DFT results

Q: What does r2SCAN+rVV10 with HSE06 band edges give for ZrC (100) (Fm-3m) on PrOCl (001) (P4/nmm) (remark: this method failed a lab check: a barrier's change between two metals on one substrate; 4f levels left out)?
A: The E_c − E_F at the interface is 1.65 eV and the E_F − E_v at the interface is 4.24 eV.

Q: What does r2SCAN+rVV10 with HSE06 band edges give for FeNi3 (110) (Pm-3m) on NiWO4 (120) (P2/c) (remark: this method failed a lab check: a barrier's change between two metals on one substrate)?
A: The E_c − E_F at the interface is 1.00 eV and the E_F − E_v at the interface is 2.89 eV.

Q: What does r2SCAN with HSE06 band edges give for the Ru2Si/ZnO (000-1) interface (remark: this method failed its lab check)?
A: The E_c − E_F at the interface is -0.52 eV and the E_F − E_v at the interface is 3.02 eV.

Q: What does r2SCAN+rVV10 with HSE06 band edges give for LuPd (110) (Pm-3m) on ZnSe (110) (F-43m) (remark: this method failed a lab check: a barrier's change between two metals on one substrate)?
A: The E_c − E_F at the interface is 0.59 eV and the E_F − E_v at the interface is 1.75 eV.

Q: What does r2SCAN with HSE06 band edges give for the CaSi/CdTe (001) interface (remark: this method failed a lab check: a barrier's change between two contacts on one III–V crystal; this method failed a lab check: a barrier's change between two nitrides or other such compounds on Si or Ge)?
A: The E_c − E_F at the interface is 0.00 eV and the E_F − E_v at the interface is 1.24 eV.

Task: estimate the r2SCAN with HSE06 band edges result for the Cd/Si (001) interface.
Answer: E_c − E_F at the interface 0.60 eV and E_F − E_v at the interface 0.52 eV
As measured, Cd on Si has a Schottky barrier for electrons of 0.78 eV (n-type Si, electrochemically deposited polycrystalline metal, I-V).

Q: What does r2SCAN+rVV10 with HSE06 band edges give for the Sn (100)/wolframite-type ZnWO4 (010) interface?
A: The E_c − E_F at the interface is 0.61 eV.

Task: estimate the r2SCAN+rVV10 with HSE06 band edges result for Fe2B (211) (I4/mcm) on As2Te3 (201) (C2/m) (remark: this method failed a lab check: a barrier's change between two metals on one substrate).
Answer: E_c − E_F at the interface 0.19 eV and E_F − E_v at the interface 0.47 eV

Task: estimate the r2SCAN+rVV10 with HSE06 band edges result for PtCoO2 (0001) (R-3m) on SrAgP (0001) (P6_3/mmc) (remark: this method failed a lab check: a barrier's change between two metals on one substrate).
Answer: E_c − E_F at the interface 1.09 eV and E_F − E_v at the interface -0.15 eV

Q: What does r2SCAN+rVV10 with HSE06 band edges give for ZrGe2 (010) (Cmcm) on TiO2 (112) (I4_1/amd) (remark: this method failed a lab check: a barrier's change between two metals on one substrate)?
A: The E_c − E_F at the interface is 0.20 eV and the E_F − E_v at the interface is 3.40 eV.

Task: estimate the r2SCAN with HSE06 band edges result for the ZrVSi/SiGe (001) interface (remark: this method failed its lab check).
Answer: E_c − E_F at the interface 0.33 eV and E_F − E_v at the interface 0.71 eV

Task: estimate the r2SCAN with HSE06 band edges result for the NiSb/GaN (10-10) interface (remark: this method failed its lab check).
Answer: E_c − E_F at the interface 0.98 eV and E_F − E_v at the interface 2.17 eV

Task: estimate the r2SCAN with hybrid band edges result for the interface between a-B0.9Sc0.1O1.5 and GaN (remark: a learned potential made the glass; this method failed a lab check: barrier for electrons).
Answer: ΔE_c (B0.9Sc0.1O1.5 minus GaN) 4.536 eV

Q: What does r2SCAN+rVV10 with HSE06 band edges give for P-421c Pd4Se(100) on R-3 CaPdF6(01-12) (remark: this method failed a lab check: a barrier's change between two metals on one substrate)?
A: The E_c − E_F at the interface is 1.60 eV and the E_F − E_v at the interface is 2.84 eV.

Q: What does r2SCAN+rVV10 with HSE06 band edges give for Fddd TiSi2(010) on P63/mmc WS2(0001) (remark: this method failed a lab check: a barrier's change between two metals on one substrate)?
A: The E_c − E_F at the interface is 0.45 eV and the E_F − E_v at the interface is 1.05 eV.

Q: What does r2SCAN+rVV10 with HSE06 band edges give for Pm-3m TbHg(100) on P63/m Si3N4(10-10) (remark: this method failed a lab check: a barrier's change between two metals on one substrate; 4f levels left out)?
A: The E_c − E_F at the interface is 3.02 eV and the E_F − E_v at the interface is 2.77 eV.